Calculated properties

A carbon substitutional on aluminum complexed with a fluorine substitutional on oxygen in alpha-Al₂O₃ (C1 geometry, q = +2) was studied in RPBE at r2SCAN's lattice, where its average C–O bond length over 3 bonds to the defect C equals 1.307 Å and its average F–Al bond length over 2 bonds to the defect F equals 1.868 Å.
Within PBEsol at r2SCAN's lattice, C on Si's site in alpha-quartz SiO2 [P3221] (charge +1, C1 symmetry) is found to have an average C–O bond length over 3 bonds to the defect C of 1.286 Å.